crystal, space group, system, measured, theory, remark, result
gaseous InH(NH2)⁺, -, "singlet, cation of: amidohydridoindium", -, ωB97X-D3(BJ), a structure keeps a stray imaginary mode, center–ligand internuclear distance R(In–H) 1.639 Å; d(In–N) 1.916 Å; H-In-N bond angle 179 °
gaseous Ti(NH2)(NMe2)2⁻, -, anion of: amidobis(dimethylamido)titanium, -, ωB97M-V//ωB97X-D3(BJ), a ground state's spin is unsure; the ion is at best metastable, GS spin multiplicity 3
"tetragonal (P42/nmc) ZrO2 with La on 6.25% of the cation sites, Ti on 3.12% of the cation sites and compensating vacancies on 1.56% of the O sites", -, "stress-free, one quasi-random Zr29La2TiO63 cell", -, PBEsol, not checked against measurements, ⟨ε∞⟩ 5.54
gas-phase DI channel e⁻ + GeBr3 → 2e⁻ + GeBr2⁺ + Br, -, -, -, B2GP-PLYP-D3(BJ)//ωB97X-D3(BJ), not checked against measurements, 0 K thermochemical limit for the reaction 11.08 eV
W(110) with 3.5×10¹⁴ Cl/cm² on its terrace, -, "etch step *WOCl3 + *Cl → WOCl4(g) (the W is an adatom, and takes Cl from the terrace), 1.13 nm² supercell", -, rev-vdW-DF2//r2SCAN+rVV10, not checked against measurements; its electronic state is in doubt; the initial surface has a lower form, energy change to the adsorbed product in its lowest-energy binding mode found 0.76 eV
interstitial O in amorphous In-Ga-Zn oxide (In:Ga:Zn = 1:1:2), -, "at a site where it rests at charge 0 as a peroxide ion, with O bonded to Ga at 1.94 Å, Zn at 1.98 Å, Zn at 2.24 Å, and O bonded to Zn at 2.09 Å, Zn at 2.22 Å", -, HSE06 (relaxed in HSE06), "a learned potential made the glass; not checked against measurements, and a related check on crystals missed; one site in one model", (0/-) charge transition level below the CBM 0.87 eV; (-/2-) charge transition level below the CBM 1.39 eV; (0/2-) charge transition level above the VBM 1.37 eV; (0/-) charge transition level above the VBM 1.63 eV; (-/2-) charge transition level above the VBM 1.11 eV
perovskite LaAlO3, -, "(001) film at -2% biaxial strain, space group I4/mcm, pseudocubic axes a ≤ b", -, PBEsol on r2SCAN+rVV10 geometries, this method missed its lab check, "clamped-ion permittivity ε∞,a 4.75; ε∞ (E ∥ b) 4.75; high-frequency relative permittivity parallel to the c axis 4.91"
the gas-phase ion-pair formation e⁻ + SiH2(iBu) → SiH2⁻ + iBu⁺ (rearranged) + e⁻, -, -, -, r2SCAN-D4//ωB97X-D3(BJ), not checked against measurements, 0 K thermochemical limit for the reaction 7.87 eV
bcc molybdenum, -, -, -, r2SCAN, not checked against measurements, "specific Sharvin conductance, (001) plane 1.24 ×10¹⁵ S/m²; specific Sharvin conductance, (110) plane 1.16 ×10¹⁵ S/m²; specific Sharvin conductance, (111) plane 1.21 ×10¹⁵ S/m²; mean ballistic G/A, averaged over all planes 1.20 ×10¹⁵ S/m²"
gas-phase dissociation Hdmpd → CH3C(CH)CH3 + CH3CCH2, -, "parent molecule: 2,4-dimethyl-1,3-pentadiene", -, CCSD(T)//ωB97X-D3(BJ), not checked against measurements, dissociation energy at 0 K 4.73 eV
lanthanum substituted on the hafnium site at the 180° domain wall on (010) in ferroelectric Pca2_1 HfO2, -, "with the tetragonal pattern kept and the polar layers in register, at -1% biaxial strain across the polar axis, charge -1, defect at (0, 0, 0) of the non-polar parent's cell, one defect per 53 Å² of wall", -, LDA on r2SCAN+rVV10 geometries, "not checked against measurements; the wall slides freely from some places; uncorrected for its images' field, which can attract the wall", energy of attraction between the defect and the domain wall (negative if they repel) 0.302 eV
neutral Lu atom interacting with a neutral Pt atom in vacuum, -, "lowest-energy state found, with respect to the isolated atoms", -, scalar-relativistic ωB97M-V, not checked against measurements, interaction energy at a separation of 0.45 Å 7340.9 eV; interaction energy at a separation of 0.5 Å 5161.2 eV; interaction energy at a separation of 0.6 Å 2610.4 eV; interaction energy at a separation of 0.7 Å 1413.6 eV; interaction energy at a separation of 0.8 Å 800.5 eV; interaction energy at a separation of 0.9 Å 465.5 eV
pseudomorphic V overlayer on Ni(110), -, film thickness of 3 monolayers, -, r2SCAN+rVV10, -, "work function 4.09 eV; d_min(first layer–Ni_sub) 2.46 Å; Bader atomic charge averaged over the first layer 0.56 e; top-layer spin magnetic moment per atom (Hirshfeld, absolute value) 1.30 μ_B; top-layer d-band centroid relative to the Fermi energy 0.64 eV"
a-In-Ga-O (In:Ga = 1:2) containing an O_i defect, -, "site relaxing to a peroxide at q = 0, d(O–Ga) = 1.90, 2.05 Å on the first O and 1.97, 2.01 Å on the second, EF = E_CBM, μ_O = ½E(O2)", -, HISS, "a learned potential made the glass; not checked against measurements, and a related check on crystals missed; a single hole may be bound too weakly; one site in one model", "defect formation energy, q = -1 -0.02 eV"
"P-doped silica glass (PSG, atomic P/Si = 1/8, Si32P4O74 supercell)", -, "reaction Si-O + HF → Si-F + H-O of one molecule with one Si-O bond, typical-bond average, N = 3", -, rev-vdW-DF2 on r2SCAN+rVV10 geometries, the same calculation in r2SCAN+rVV10 missed its lab check on reaction energies; the glass is a bond-switching model, overall reaction energy from the free gas molecule and guest-free glass to the product (negative if downhill) 0.04 eV
HZO, Pc, "point defect Si_{Hf}, ordered alloy, lowest-energy configuration for each charge state", -, r2SCAN, the supercell may bias an open shell's anisotropy; not checked against measurements, "sensitivity of the defect formation energy to biaxial tensile strain in the (001) plane, charge state -1, electron chemical potential at the VBM -62 meV/%; dE^f/dε under [100] uniaxial tension, charge state -1, EF = EV 0 meV/%"
SnCl3⁺ + OH + 2e⁻ channel in electron ionization of gas-phase SnCl3(OH), -, -, -, ωB97M-V//ωB97X-D3(BJ), not checked against measurements, 0 K thermochemical limit for the reaction 12.27 eV
iridium(465) surface, Fm-3m, "vicinal to (111), no surface reconstruction", "Ir (fcc, Fm-3m): work function = 5.3 eV (polycrystal)", LDA on rescaled PBEsol geometries, not checked against measurements, workfunction 5.65 eV
gaseous WCl4(NH2), -, name: amidotetrachlorotungsten, -, ωB97M-V//ωB97X-D3(BJ), -, W-centred 5d character of the orbital holding the additional electron in the structurally relaxed anion 69 %; Cl-centred 3p character of the orbital holding the additional electron in the structurally relaxed anion 28 %; RMS radius of the excess-electron orbital in the relaxed anion 1.7 Å
neutral N atom interacting with a neutral In atom in vacuum, -, "lowest-energy state found, with respect to the isolated atoms", -, scalar-relativistic LDA, not checked against measurements, interaction energy at a separation of 0.45 Å 959.5 eV; interaction energy at a separation of 0.5 Å 709.5 eV; interaction energy at a separation of 0.6 Å 391.9 eV; interaction energy at a separation of 0.7 Å 224.2 eV; interaction energy at a separation of 0.8 Å 133.2 eV; interaction energy at a separation of 0.9 Å 81.12 eV
wurtzite AlN with 16.7% Ca and 16.7% Zr on the cation sublattice, -, "(0001) film, -3% biaxial strain, one Al32Ca8Zr8N48 SQS, single-domain", -, r2SCAN+rVV10, not checked against measurements, elastic constant C11 279 GPa; elastic constant C12 141 GPa; elastic constant C13 125 GPa; elastic constant C33 284 GPa; elastic constant C44 58 GPa
"SiOCH model surface of methylated a-SiO2 (2.8 Si-CH3/nm², 1.4 OH/nm²)", -, "trichloro(propyl)silane adsorbed, surface cell area 1.45 nm²", -, ωB97M-V//r2SCAN+rVV10, not checked against measurements; one patch of a glass that a learned potential made; the slab may have a lower form, molecular adsorption energy (negative if bound) -0.71 eV
"single-layer WSe2 capped with one H-WSTe layer (S-W-Te, Te outermost) in AbA-CaC stacking order", -, "atomic planes listed from the bottom, A/B/C for anions, layers strained to share one in-plane unit cell", -, HSE06 on r2SCAN+rVV10 geometries, not checked against measurements, calculated energy band gap 1.03 eV
gas-phase reaction e + SbClBr2 → SbClBr + Br⁺ + 2e, -, -, -, B2GP-PLYP-D3(BJ)//ωB97X-D3(BJ), not checked against measurements, 0 K thermochemical limit for the reaction 14.44 eV
cubic diamond (carbon), -, "point defect B_{i}, charge state q = 0, spin S = 1/2, defect density 1×10²⁰ cm⁻³", -, HSE06 (partly with r2SCAN force constants) + T-matrix and Boltzmann transport, "the same calculation in r2SCAN missed its lab check; leaves out scattering by the defect's spin or reorientation; from a small supercell, whose images affect the defect strongly", decrease in the lattice contribution to the thermal conductivity at room temperature 73 %; additional thermal resistivity at room temperature 1.0 m K/kW
"aqueous conversion of [Ni(NO3)(H2O)5]⁺ (octahedral, triplet, ligand bound by 1 O) to [Ni(NO3)(H2O)4]⁺ (octahedral, triplet, ligand bound by 2 O)", -, "balanced by liquid water; ligand, in any protonation state: nitrate", -, r2SCAN-D4/SMD//B3LYP-D4 with no outer waters, not checked against measurements, standard Gibbs energy change at 25 °C 10.6 kJ/mol
isolated slab of 12 cation layers cleaved from bulk Fm-3m fluorite CeO2 parallel to (110), -, pristine surface, -, r2SCAN+rVV10, not checked against measurements; the k-mesh can miss a band edge, ionisation potential averaged over the two faces 5.09 eV; electron affinity referenced to the mean vacuum level of the two surfaces 3.31 eV; calculated energy band gap (counting any surface states) 1.78 eV
cubic rhenium trioxide, Pm-3m, structure optimized with r2SCAN, -, PBEsol + Boltzmann transport with a constant relaxation time, the same calculation in r2SCAN missed its lab check on Hall coefficients for a constant mean free path, ordinary Hall coefficient R0 in the weak-field limit at 295 K (negative for electron-like carriers) -2.48 ×10⁻¹⁰ m³/C
reaction Al(EtCp)(CH3)2* → Al(CH3)2* + (EtCp)* on Al/Ir-terminated IrAl(110), -, -, -, r2SCAN+rVV10//rev-vdW-DF2, the same calculation in rev-vdW-DF2 missed its lab check, transition-state energy relative to the adsorbed reactant 0.80 eV; transition-state energy referenced to the vapour-phase reactant -2.94 eV
interstitial O in a stack of amorphous HfO2 between TaN(001) electrodes, -, "1.9 Å from the electrode's outer plane at interface 2, 8.0×10¹³ per cm²", -, PBEsol, one site in one model, "Bader electron transfer from the defect to the electrode -1.04; qB(O), the net Bader charge -1.27 e"
(10-14) NiCl2 with one additional NiCl2 unit, -, "reaction Ni(CH3)* + Cl* → NiCl(CH3)(g) at the added Ni atom (originally bonded to 4 Cl), 1.44 nm² supercell", -, rev-vdW-DF2//r2SCAN+rVV10, not checked against measurements; another spin state is close in energy, desorption energy of the volatile etch product 1.99 eV
CCN adsorbed on the Al-terminated RuAl(100) surface, -, -, -, rev-vdW-DF2, this method missed its lab check, "energy of formation from CH4(g), NH3(g) and H2(g) 3.75 eV"